Formula	Symmetry	Method	Average distance from the Ta site to its 7 nearest neighbors [Å]
zirconium tantalum titanium silicide ZrTaTi₂Si₄	Pm	r2SCAN meta-GGA	2.646